Relaxed structures from a DFT study of an adatom of H on free-standing monolayer ZrNCl (β)

They can include metastable forms and reference structures, such as a clean host or a free molecule. Learned potentials proposed many of the starting structures, and made any amorphous part.

A slab (Cl54HN54Zr54, charge +2, net moment 1 μB), relaxed in r2SCAN+rVV10:
163
Lattice="16.2167 9.3627 0 -16.2167 9.3627 0 0 0 22" pbc="T T F"
Cl -3.607 2.087 7.426
Cl 0.009 2.078 7.436
Cl -9.029 5.218 7.449
Cl -5.413 5.209 7.433
Cl -1.797 5.199 7.434
Cl 1.808 5.179 7.443
Cl 5.415 5.205 7.431
Cl -10.81 8.321 7.439
Cl -7.203 8.325 7.434
Cl -3.598 8.323 7.431
Cl 0.007 8.311 7.431
Cl 3.609 8.314 7.432
Cl 7.215 8.327 7.432
Cl 10.82 8.326 7.434
Cl -12.609 11.443 7.433
Cl -1.793 11.446 7.433
Cl 1.809 11.439 7.429
Cl 5.408 11.45 7.435
Cl -8.991 11.452 7.424
Cl -5.388 11.453 7.432
Cl 9.004 11.455 7.432
Cl -7.185 14.575 7.433
Cl -3.575 14.58 7.446
Cl 0.01 14.573 7.442
Cl 3.604 14.576 7.444
Cl -1.791 17.684 7.441
Cl -14.408 8.322 7.452
Zr -1.821 1.056 9.205
Zr -7.215 4.172 9.224
Zr -3.61 4.171 9.217
Zr 0.006 4.152 9.228
Zr 3.613 4.155 9.226
Zr 7.228 4.175 9.215
Zr -12.619 7.289 9.241
Zr -9.015 7.291 9.232
Zr -5.406 7.288 9.22
Zr -1.798 7.275 9.219
Zr 1.809 7.271 9.221
Zr 5.415 7.279 9.218
Zr 9.024 7.291 9.221
Zr 12.63 7.291 9.232
Zr -14.406 10.399 9.228
Zr -10.775 10.423 9.2
Zr -7.186 10.411 9.215
Zr -3.59 10.405 9.218
Zr 0.005 10.389 9.215
Zr 3.611 10.392 9.217
Zr 7.205 10.409 9.219
Zr 10.801 10.413 9.215
Zr -5.386 13.534 9.224
Zr -1.787 13.527 9.228
Zr 1.807 13.502 9.214
Zr 5.4 13.532 9.233
Zr 0.015 16.648 9.238
N -0.013 0.015 9.681
N -5.412 3.131 9.684
N -1.805 3.13 9.682
N 1.81 3.088 9.706
N 5.424 3.137 9.677
N -3.605 6.247 9.683
N 0.005 6.229 9.688
N 3.613 6.233 9.686
N -10.842 6.265 9.716
N -7.215 6.253 9.691
N 7.223 6.251 9.682
N 10.833 6.255 9.693
N -12.58 9.381 9.68
N -8.986 9.368 9.68
N -5.392 9.367 9.683
N -1.796 9.355 9.682
N 1.809 9.352 9.683
N 5.412 9.359 9.683
N 9.008 9.37 9.683
N 12.602 9.37 9.682
N -7.188 12.493 9.683
N -3.587 12.489 9.688
N 0.002 12.471 9.683
N 3.612 12.474 9.685
N 7.201 12.492 9.69
N -1.765 15.62 9.711
N 1.806 15.585 9.697
N -1.829 1.055 11.384
N 0.01 4.145 11.401
N 3.608 4.149 11.399
N -7.214 4.172 11.398
N -3.608 4.168 11.392
N 7.228 4.173 11.39
N -9.022 7.292 11.406
N -5.406 7.288 11.394
N -1.797 7.274 11.393
N 1.808 7.27 11.395
N 5.414 7.278 11.392
N 9.025 7.29 11.395
N -14.405 10.343 11.444
N -10.764 10.43 11.375
N -7.188 10.413 11.391
N -3.591 10.405 11.393
N 0.006 10.388 11.391
N 3.609 10.392 11.392
N 7.206 10.409 11.394
N 10.804 10.414 11.391
N -5.387 13.535 11.397
N -1.786 13.531 11.401
N 1.805 13.492 11.389
N 5.401 13.537 11.404
N -3.574 16.659 11.412
N -12.668 7.324 11.463
N 0.053 16.679 11.457
Zr -0.043 0.039 11.8
Zr -12.543 9.409 11.801
Zr 1.805 15.547 11.835
Zr -5.413 3.133 11.856
Zr -1.813 3.136 11.854
Zr 1.811 3.112 11.87
Zr 5.432 3.142 11.851
Zr -3.605 6.247 11.857
Zr 0.005 6.234 11.858
Zr 3.613 6.237 11.857
Zr -10.819 6.252 11.877
Zr -7.21 6.251 11.861
Zr 7.222 6.25 11.856
Zr 10.826 6.251 11.861
Zr 1.808 9.349 11.856
Zr -8.979 9.376 11.854
Zr -5.392 9.368 11.857
Zr -1.796 9.354 11.856
Zr 5.411 9.357 11.857
Zr 9.006 9.37 11.857
Zr 12.591 9.38 11.85
Zr -7.188 12.494 11.855
Zr -3.591 12.485 11.858
Zr 0.002 12.458 11.854
Zr 3.613 12.464 11.857
Zr 7.205 12.489 11.86
Zr -1.785 15.604 11.87
Cl -3.605 2.085 13.646
Cl -5.408 5.208 13.647
Cl -1.8 5.196 13.647
Cl 1.81 5.185 13.649
Cl 5.419 5.2 13.645
Cl 9.026 5.21 13.646
Cl -7.204 8.333 13.648
Cl -3.598 8.322 13.647
Cl 0.006 8.311 13.646
Cl 3.61 8.313 13.646
Cl 7.215 8.325 13.647
Cl 10.823 8.335 13.649
Cl -12.597 11.42 13.646
Cl -5.39 11.45 13.646
Cl -1.791 11.437 13.647
Cl 1.806 11.429 13.646
Cl 5.406 11.441 13.648
Cl -8.993 11.453 13.644
Cl 9.007 11.451 13.647
Cl 0.002 2.053 13.651
Cl -9.018 5.214 13.653
Cl -10.84 8.35 13.658
Cl 0.014 14.546 13.659
Cl -3.582 14.573 13.653
Cl 3.594 14.551 13.655
Cl -1.748 17.696 13.697
Cl 1.768 17.51 14.285
H 0.498 17.479 14.576

A slab (Cl54HN54Zr54, net moment 1 μB), relaxed in r2SCAN+rVV10:
163
Lattice="16.2167 9.3627 0 -16.2167 9.3627 0 0 0 22" pbc="T T F"
Cl -3.604 2.08 6.702
Cl 0 2.08 6.703
Cl 3.603 2.08 6.703
Cl -9.01 5.202 6.702
Cl -5.406 5.201 6.702
Cl -1.802 5.201 6.703
Cl 1.801 5.2 6.703
Cl 5.405 5.201 6.703
Cl 9.009 5.201 6.702
Cl -14.415 8.323 6.703
Cl -10.811 8.323 6.703
Cl -7.208 8.322 6.702
Cl -3.604 8.322 6.702
Cl 0 8.322 6.702
Cl 3.603 8.322 6.702
Cl 7.207 8.322 6.702
Cl 10.811 8.322 6.702
Cl 14.415 8.323 6.703
Cl -9.01 11.443 6.703
Cl -5.406 11.443 6.702
Cl -1.802 11.443 6.702
Cl 1.802 11.443 6.702
Cl 5.405 11.443 6.702
Cl 9.009 11.444 6.702
Cl -3.604 14.564 6.702
Cl 0 14.564 6.702
Cl 3.604 14.564 6.702
Zr -1.802 1.04 8.507
Zr 1.802 1.04 8.507
Zr -7.208 4.161 8.506
Zr -3.604 4.161 8.507
Zr 0 4.161 8.507
Zr 3.604 4.161 8.507
Zr 7.207 4.161 8.507
Zr -12.613 7.282 8.507
Zr -9.009 7.282 8.507
Zr -5.406 7.282 8.506
Zr -1.802 7.282 8.507
Zr 1.802 7.282 8.507
Zr 5.405 7.282 8.507
Zr 9.009 7.282 8.507
Zr 12.613 7.282 8.507
Zr -10.811 10.403 8.507
Zr -7.208 10.403 8.507
Zr -3.604 10.403 8.507
Zr 0 10.403 8.507
Zr 3.603 10.403 8.507
Zr 7.207 10.403 8.506
Zr 10.811 10.403 8.507
Zr -5.406 13.524 8.507
Zr -1.802 13.524 8.507
Zr 1.802 13.524 8.506
Zr 5.405 13.524 8.507
Zr 0 16.645 8.507
N 0 0 8.962
N -5.406 3.121 8.961
N -1.802 3.12 8.962
N 1.802 3.121 8.962
N 5.405 3.12 8.962
N -10.811 6.242 8.961
N -7.208 6.242 8.961
N -3.604 6.241 8.961
N 0 6.241 8.961
N 3.604 6.242 8.961
N 7.207 6.241 8.961
N 10.811 6.241 8.961
N -12.613 9.362 8.962
N -9.01 9.363 8.962
N -5.406 9.363 8.961
N -1.802 9.362 8.961
N 1.802 9.362 8.961
N 5.405 9.363 8.961
N 9.009 9.363 8.961
N 12.613 9.363 8.962
N -7.208 12.484 8.961
N -3.604 12.483 8.961
N 0 12.483 8.961
N 3.603 12.484 8.961
N 7.207 12.484 8.961
N -1.802 15.604 8.961
N 1.802 15.604 8.961
N -1.802 1.04 10.676
N 1.801 1.04 10.676
N -7.208 4.161 10.675
N -3.604 4.161 10.675
N 0 4.161 10.675
N 3.604 4.161 10.675
N 7.207 4.161 10.675
N -12.613 7.282 10.675
N -9.009 7.282 10.675
N -5.406 7.282 10.675
N -1.802 7.282 10.675
N 1.802 7.282 10.675
N 5.405 7.282 10.675
N 9.009 7.282 10.675
N 12.612 7.282 10.675
N -10.812 10.403 10.676
N -7.207 10.403 10.675
N -3.604 10.403 10.675
N 0 10.403 10.675
N 3.603 10.403 10.675
N 7.207 10.403 10.675
N 10.811 10.403 10.675
N -5.406 13.524 10.675
N -1.802 13.524 10.675
N 1.802 13.524 10.675
N 5.405 13.524 10.675
N 0 16.644 10.675
Zr 0 0 11.13
Zr -5.406 3.121 11.13
Zr -1.802 3.121 11.13
Zr 1.802 3.121 11.13
Zr 5.405 3.121 11.13
Zr -10.811 6.242 11.13
Zr -7.208 6.242 11.13
Zr -3.604 6.242 11.13
Zr 0 6.242 11.13
Zr 3.604 6.242 11.13
Zr 7.207 6.242 11.13
Zr 10.811 6.241 11.13
Zr -12.613 9.363 11.13
Zr -9.009 9.363 11.13
Zr -5.406 9.363 11.13
Zr -1.802 9.363 11.13
Zr 1.802 9.363 11.13
Zr 5.405 9.363 11.13
Zr 9.009 9.363 11.13
Zr 12.613 9.363 11.13
Zr -7.208 12.483 11.13
Zr -3.604 12.483 11.13
Zr 0 12.483 11.13
Zr 3.604 12.483 11.13
Zr 7.207 12.484 11.13
Zr -1.802 15.604 11.13
Zr 1.802 15.604 11.13
Cl -3.605 2.082 12.934
Cl 0.001 2.082 12.936
Cl 3.602 2.081 12.935
Cl -9.009 5.201 12.934
Cl -5.406 5.201 12.934
Cl -1.802 5.202 12.934
Cl 1.802 5.202 12.935
Cl 5.405 5.201 12.934
Cl 9.009 5.201 12.934
Cl -10.812 8.322 12.935
Cl -7.208 8.322 12.934
Cl -3.604 8.322 12.934
Cl 0 8.322 12.934
Cl 3.603 8.322 12.934
Cl 7.207 8.323 12.934
Cl 10.81 8.323 12.934
Cl -9.01 11.443 12.934
Cl -5.406 11.443 12.934
Cl -1.802 11.443 12.934
Cl 1.801 11.443 12.934
Cl 5.405 11.443 12.934
Cl 9.009 11.444 12.934
Cl -3.605 14.563 12.934
Cl 0 14.564 12.935
Cl 3.603 14.563 12.935
Cl -1.802 17.683 12.935
Cl 1.802 17.683 12.933
H 0.009 0.004 15.298

A slab (Cl54HN54Zr54, net moment 1 μB), relaxed in r2SCAN+rVV10:
163
Lattice="16.2167 9.3627 0 -16.2167 9.3627 0 0 0 22" pbc="T T F"
Cl -3.603 2.079 7.523
Cl -0.002 2.077 7.523
Cl 3.613 2.085 7.519
Cl -9.028 5.211 7.529
Cl -5.412 5.203 7.523
Cl -1.803 5.177 7.536
Cl 1.804 5.196 7.526
Cl 5.421 5.207 7.526
Cl 9.035 5.216 7.542
Cl -10.814 8.324 7.526
Cl -7.21 8.324 7.527
Cl -3.604 8.31 7.525
Cl -0.001 8.307 7.523
Cl 3.605 8.32 7.526
Cl 7.209 8.323 7.526
Cl 10.815 8.319 7.528
Cl -5.402 11.446 7.526
Cl -1.802 11.435 7.522
Cl 1.8 11.442 7.525
Cl 8.997 11.45 7.519
Cl -8.997 11.452 7.525
Cl 5.394 11.451 7.525
Cl -3.599 14.572 7.533
Cl -0.003 14.57 7.529
Cl 3.582 14.578 7.54
Cl -1.803 17.682 7.54
Cl 1.799 17.682 7.53
Zr 1.826 1.054 9.313
Zr 0.002 4.149 9.338
Zr -7.222 4.175 9.328
Zr -3.61 4.155 9.336
Zr 3.617 4.171 9.329
Zr 7.219 4.169 9.336
Zr -12.623 7.291 9.344
Zr -9.02 7.289 9.335
Zr -5.409 7.275 9.331
Zr -1.802 7.271 9.333
Zr 1.802 7.273 9.331
Zr 5.414 7.284 9.332
Zr 9.021 7.291 9.343
Zr 12.62 7.285 9.346
Zr -10.792 10.41 9.325
Zr -7.198 10.408 9.332
Zr -3.607 10.389 9.328
Zr 0.002 10.384 9.327
Zr 3.598 10.403 9.33
Zr 7.19 10.408 9.328
Zr 10.782 10.418 9.31
Zr 14.411 10.402 9.331
Zr -5.394 13.527 9.343
Zr -1.8 13.5 9.322
Zr 1.792 13.522 9.337
Zr 5.394 13.529 9.337
Zr -0.005 16.642 9.342
N 0.012 0.007 9.769
N -5.421 3.13 9.775
N -1.806 3.095 9.799
N 1.816 3.124 9.779
N 5.415 3.125 9.782
N -3.603 6.23 9.785
N -0.003 6.224 9.785
N 3.611 6.248 9.782
N 7.227 6.249 9.79
N -7.22 6.253 9.783
N -12.598 9.373 9.778
N -8.997 9.367 9.783
N -5.408 9.352 9.782
N -1.804 9.354 9.781
N 1.806 9.351 9.78
N 5.396 9.361 9.782
N 8.993 9.371 9.778
N 12.595 9.375 9.772
N -7.196 12.494 9.788
N -3.601 12.471 9.781
N 0 12.465 9.778
N 3.593 12.49 9.786
N 7.199 12.49 9.782
N -5.375 15.619 9.81
N -1.801 15.591 9.787
N 1.779 15.615 9.805
N 5.383 15.612 9.794
N -3.597 4.149 11.504
N -0.007 4.148 11.505
N 3.611 4.159 11.498
N 7.224 4.17 11.504
N -9.015 7.288 11.503
N -5.412 7.279 11.499
N -1.804 7.264 11.501
N 1.808 7.273 11.499
N 5.409 7.288 11.501
N 9.027 7.284 11.512
N 14.408 10.34 11.543
N -14.376 10.413 11.489
N -10.801 10.416 11.496
N -7.202 10.402 11.5
N -3.598 10.392 11.497
N -0.004 10.391 11.496
N 3.596 10.398 11.498
N 7.201 10.411 11.497
N 10.77 10.43 11.48
N -5.398 13.539 11.509
N -1.801 13.485 11.491
N 1.798 13.529 11.504
N 5.39 13.536 11.504
N 8.995 13.527 11.497
N 3.574 16.653 11.521
N 12.677 7.321 11.561
N -0.048 16.682 11.557
Zr 0.046 0.04 11.882
Zr -5.423 3.14 11.944
Zr 1.815 3.133 11.946
Zr 5.42 3.132 11.948
Zr 0.002 6.235 11.95
Zr 3.611 6.242 11.949
Zr -1.801 9.346 11.948
Zr -12.582 9.377 11.939
Zr -5.404 9.357 11.95
Zr 1.8 9.352 11.948
Zr 5.4 9.366 11.95
Zr 8.988 9.37 11.946
Zr 12.55 9.404 11.893
Zr -3.609 12.463 11.948
Zr 0.005 12.458 11.945
Zr 7.193 12.491 11.949
Zr -1.798 15.544 11.921
Zr -1.804 3.108 11.96
Zr -7.215 6.245 11.95
Zr -3.609 6.236 11.95
Zr 7.213 6.248 11.954
Zr -10.82 6.25 11.957
Zr 10.828 6.251 11.968
Zr -9.002 9.368 11.95
Zr -7.198 12.485 11.953
Zr 3.599 12.479 11.951
Zr 1.787 15.599 11.96
Cl 0.002 2.047 13.76
Cl -9.02 5.207 13.759
Cl -5.41 5.195 13.759
Cl -1.803 5.181 13.758
Cl 1.804 5.191 13.758
Cl 5.412 5.204 13.76
Cl 9.026 5.212 13.763
Cl -10.824 8.333 13.764
Cl -7.209 8.323 13.757
Cl -3.604 8.312 13.757
Cl 0 8.311 13.758
Cl 3.604 8.32 13.756
Cl 7.213 8.329 13.761
Cl 10.857 8.345 13.771
Cl -12.611 11.44 13.756
Cl -9.004 11.448 13.759
Cl -5.399 11.441 13.761
Cl -1.8 11.432 13.755
Cl 1.797 11.438 13.757
Cl 5.398 11.447 13.759
Cl 9.004 11.448 13.754
Cl 12.611 11.411 13.758
Cl -0.009 14.544 13.768
Cl -3.583 14.558 13.765
Cl 3.585 14.571 13.763
Cl 1.722 17.681 13.834
Cl -1.689 17.525 14.376
H -0.377 17.48 14.481

A slab (Cl54HN54Zr54, net moment 1 μB), relaxed in r2SCAN+rVV10:
163
Lattice="16.2167 9.3627 0 -16.2167 9.3627 0 0 0 22" pbc="T T F"
Cl -3.603 2.082 7.524
Cl 0.001 2.084 7.542
Cl 3.596 2.08 7.531
Cl -9.028 5.214 7.53
Cl -5.418 5.21 7.52
Cl -1.798 5.2 7.53
Cl 1.796 5.194 7.533
Cl 5.412 5.207 7.523
Cl 9.021 5.211 7.525
Cl -14.414 8.327 7.531
Cl -10.834 8.335 7.542
Cl -7.22 8.329 7.527
Cl -3.604 8.321 7.527
Cl 0 8.294 7.543
Cl 3.603 8.319 7.528
Cl 7.217 8.33 7.526
Cl 10.831 8.336 7.538
Cl 14.416 8.327 7.525
Cl -9.01 11.446 7.525
Cl -5.403 11.444 7.528
Cl -1.8 11.428 7.528
Cl 1.8 11.429 7.526
Cl 5.402 11.446 7.529
Cl 9.005 11.449 7.526
Cl -3.598 14.565 7.527
Cl 0.001 14.555 7.521
Cl 3.6 14.566 7.529
Zr -1.805 1.046 9.333
Zr 1.801 1.045 9.344
Zr -3.633 4.178 9.312
Zr 0.002 4.154 9.347
Zr 3.624 4.173 9.323
Zr -9.021 7.289 9.339
Zr -5.419 7.295 9.329
Zr -1.805 7.27 9.344
Zr 1.804 7.27 9.344
Zr 5.417 7.292 9.33
Zr 9.017 7.289 9.335
Zr -10.813 10.413 9.339
Zr -7.212 10.409 9.332
Zr -3.603 10.394 9.334
Zr -0.001 10.39 9.338
Zr 3.603 10.394 9.334
Zr 7.211 10.409 9.333
Zr 10.814 10.413 9.338
Zr -8.993 13.531 9.328
Zr -5.397 13.529 9.332
Zr -1.805 13.509 9.33
Zr 1.805 13.503 9.327
Zr 5.395 13.531 9.336
Zr 8.989 13.531 9.33
Zr -3.594 16.648 9.339
Zr 0.001 16.618 9.314
Zr 3.59 16.651 9.346
N -5.424 3.131 9.777
N -1.821 3.133 9.773
N 1.814 3.125 9.788
N 5.419 3.131 9.779
N -7.216 6.248 9.784
N -0.001 6.209 9.811
N 3.616 6.247 9.782
N 7.214 6.247 9.782
N -10.832 6.258 9.796
N -3.619 6.251 9.779
N 10.823 6.254 9.787
N -1.799 9.344 9.791
N 1.798 9.346 9.79
N -12.633 9.38 9.806
N -9.021 9.368 9.788
N -5.412 9.372 9.783
N 5.411 9.371 9.784
N 9.021 9.37 9.787
N 12.634 9.377 9.801
N -7.195 12.488 9.782
N -3.606 12.473 9.784
N -0.002 12.475 9.783
N 3.607 12.473 9.785
N 7.191 12.488 9.785
N -1.797 15.593 9.78
N 1.8 15.585 9.78
N -0.004 18.712 9.77
N -1.749 1.076 11.544
N -7.217 4.171 11.499
N -3.647 4.187 11.482
N 3.638 4.178 11.492
N 7.217 4.173 11.497
N -12.635 7.303 11.524
N -9.028 7.292 11.506
N -5.419 7.284 11.499
N -1.794 7.265 11.513
N 1.793 7.271 11.51
N 5.415 7.283 11.499
N 9.025 7.292 11.502
N 12.621 7.298 11.507
N -10.82 10.404 11.505
N -7.206 10.411 11.5
N -3.607 10.399 11.502
N -0.002 10.385 11.505
N 3.608 10.398 11.502
N 7.207 10.412 11.501
N 10.823 10.404 11.506
N -5.398 13.524 11.5
N -1.796 13.517 11.499
N 1.796 13.512 11.497
N 5.394 13.526 11.505
N 0.007 16.607 11.491
N 1.747 1.067 11.558
N -0.005 4.087 11.562
Zr -1.87 3.154 11.894
Zr 1.855 3.15 11.922
Zr -3.622 6.258 11.948
Zr 3.618 6.256 11.95
Zr 7.221 6.251 11.949
Zr -10.786 12.492 11.946
Zr -7.2 12.49 11.95
Zr -0.002 12.466 11.95
Zr 10.787 12.49 11.945
Zr -1.807 15.586 11.948
Zr 1.803 15.573 11.94
Zr -0.011 18.667 11.883
Zr 0.001 6.224 11.969
Zr -7.222 6.25 11.95
Zr -12.617 9.379 11.962
Zr -9.009 9.371 11.953
Zr -5.411 9.366 11.951
Zr -1.806 9.354 11.955
Zr 1.804 9.356 11.954
Zr 5.412 9.364 11.951
Zr 9.011 9.37 11.952
Zr 12.622 9.373 11.962
Zr -3.602 12.478 11.951
Zr 3.601 12.474 11.952
Zr 7.199 12.49 11.952
Zr -5.398 15.607 11.951
Zr 5.394 15.608 11.958
Cl -3.578 2.099 13.76
Cl 3.617 2.1 13.769
Cl -9.02 5.208 13.762
Cl -5.412 5.205 13.756
Cl -1.798 5.151 13.772
Cl 1.817 5.187 13.767
Cl 5.416 5.206 13.756
Cl 9.018 5.208 13.758
Cl -10.827 8.336 13.765
Cl -7.215 8.328 13.76
Cl -3.607 8.315 13.763
Cl -0.001 8.304 13.764
Cl 3.608 8.318 13.761
Cl 7.215 8.328 13.759
Cl 10.827 8.334 13.76
Cl 14.444 8.338 13.761
Cl -14.453 8.397 13.837
Cl -5.404 11.445 13.758
Cl -1.801 11.437 13.761
Cl 1.8 11.437 13.761
Cl 5.404 11.445 13.759
Cl -9.008 11.451 13.76
Cl 9.012 11.45 13.76
Cl -3.595 14.568 13.76
Cl 0.003 14.564 13.757
Cl 3.587 14.571 13.765
Cl 0.193 2.071 14.369
H 0.884 0.955 14.48

A slab (Cl54HN54Zr54, net moment 1 μB), relaxed in HSE06:
163
Lattice="16.2183 9.3637 0 -16.2183 9.3637 0 0 0 22" pbc="T T F"
Cl -0.003 2.075 7.448
Cl 3.614 2.085 7.442
Cl -5.411 5.202 7.446
Cl 1.805 5.197 7.448
Cl 5.422 5.208 7.448
Cl -10.814 8.325 7.449
Cl -7.21 8.324 7.449
Cl -3.604 8.309 7.447
Cl -0.001 8.307 7.446
Cl 3.605 8.321 7.448
Cl 7.21 8.324 7.448
Cl -5.402 11.446 7.449
Cl -1.802 11.436 7.444
Cl 1.8 11.443 7.447
Cl 12.617 11.441 7.447
Cl -8.997 11.454 7.447
Cl 5.394 11.453 7.447
Cl 8.998 11.451 7.441
Cl -1.803 5.173 7.461
Cl 9.039 5.218 7.465
Cl 10.818 8.32 7.451
Cl -3.599 14.574 7.456
Cl -0.003 14.573 7.454
Cl 3.578 14.581 7.465
Cl 7.189 14.575 7.45
Cl -1.802 17.684 7.467
Cl 1.798 17.683 7.454
Zr 1.829 1.055 9.233
Zr -7.223 4.175 9.247
Zr 3.618 4.172 9.248
Zr -10.792 10.411 9.245
Zr -3.607 10.388 9.248
Zr 0.003 10.384 9.246
Zr 3.597 10.405 9.25
Zr 7.19 10.41 9.247
Zr 10.783 10.42 9.23
Zr -1.801 13.498 9.24
Zr 0.003 4.149 9.26
Zr -3.61 4.153 9.258
Zr 7.22 4.169 9.256
Zr -12.625 7.292 9.265
Zr -9.021 7.289 9.253
Zr -5.409 7.275 9.25
Zr -1.802 7.271 9.253
Zr 1.803 7.273 9.25
Zr 5.415 7.286 9.251
Zr 9.022 7.292 9.263
Zr 12.621 7.286 9.267
Zr -7.198 10.408 9.251
Zr 14.414 10.401 9.256
Zr -5.394 13.528 9.263
Zr 1.791 13.524 9.259
Zr 5.394 13.531 9.257
Zr -0.006 16.645 9.265
N 0.014 0.007 9.684
N -5.422 3.13 9.687
N -1.805 3.091 9.716
N 1.818 3.126 9.691
N 5.416 3.126 9.693
N -3.602 6.228 9.697
N -0.003 6.223 9.698
N 3.612 6.249 9.694
N 7.228 6.25 9.701
N -7.22 6.253 9.694
N -12.598 9.374 9.69
N -8.997 9.367 9.694
N -5.409 9.352 9.693
N -1.803 9.354 9.692
N 1.806 9.351 9.692
N 5.395 9.363 9.693
N 8.993 9.372 9.689
N 12.596 9.376 9.685
N -7.196 12.496 9.7
N -3.602 12.471 9.692
N 0 12.465 9.69
N 3.592 12.493 9.698
N 7.199 12.491 9.694
N -5.374 15.622 9.724
N -1.801 15.591 9.699
N 1.776 15.619 9.721
N 5.384 15.614 9.705
N -3.596 4.148 11.409
N -0.008 4.148 11.41
N 3.614 4.161 11.4
N 7.225 4.171 11.406
N -9.015 7.289 11.405
N -5.412 7.279 11.402
N -1.804 7.264 11.404
N 1.808 7.274 11.401
N 5.41 7.289 11.403
N 9.028 7.284 11.415
N -14.374 10.418 11.391
N -10.802 10.417 11.398
N -7.202 10.402 11.402
N -3.599 10.392 11.4
N -0.004 10.391 11.398
N 3.596 10.399 11.401
N 7.201 10.413 11.399
N 10.768 10.431 11.383
N -5.399 13.54 11.412
N -1.801 13.481 11.392
N 1.798 13.532 11.409
N 5.39 13.537 11.407
N 8.996 13.528 11.399
N 3.577 16.653 11.423
N 12.683 7.323 11.469
N 14.411 10.332 11.455
N -0.057 16.686 11.469
Zr 0.053 0.041 11.781
Zr -5.425 3.14 11.839
Zr 1.817 3.135 11.841
Zr 5.421 3.132 11.843
Zr -7.216 6.246 11.844
Zr -3.609 6.235 11.845
Zr 0.003 6.235 11.846
Zr 3.612 6.244 11.844
Zr 7.214 6.249 11.849
Zr -1.802 9.346 11.843
Zr -12.583 9.377 11.836
Zr -9.002 9.369 11.845
Zr -5.404 9.357 11.844
Zr 1.8 9.353 11.843
Zr 5.4 9.368 11.844
Zr 8.987 9.372 11.841
Zr 12.548 9.405 11.788
Zr -7.199 12.485 11.848
Zr -3.609 12.462 11.843
Zr 0.006 12.458 11.84
Zr 3.598 12.481 11.846
Zr 7.194 12.493 11.843
Zr -1.8 15.539 11.812
Zr -1.804 3.107 11.859
Zr -10.82 6.251 11.851
Zr 10.828 6.251 11.865
Zr 1.787 15.603 11.86
Cl -7.209 8.323 13.649
Cl -3.604 8.312 13.65
Cl 3.604 8.321 13.648
Cl -12.609 11.444 13.648
Cl -1.801 11.432 13.647
Cl 9.004 11.449 13.646
Cl 0.004 2.047 13.654
Cl -9.02 5.207 13.651
Cl -5.411 5.195 13.651
Cl -1.803 5.181 13.652
Cl 1.805 5.192 13.651
Cl 5.414 5.205 13.652
Cl 9.028 5.213 13.656
Cl -10.821 8.334 13.655
Cl 0 8.311 13.65
Cl 7.214 8.331 13.652
Cl 10.855 8.346 13.663
Cl -9.003 11.449 13.651
Cl -5.399 11.442 13.653
Cl 1.796 11.439 13.65
Cl 5.398 11.448 13.651
Cl 12.61 11.411 13.651
Cl -0.013 14.548 13.66
Cl -3.582 14.561 13.656
Cl 3.585 14.574 13.656
Cl 1.738 17.691 13.715
Cl -1.701 17.532 14.464
H -0.404 17.498 14.559
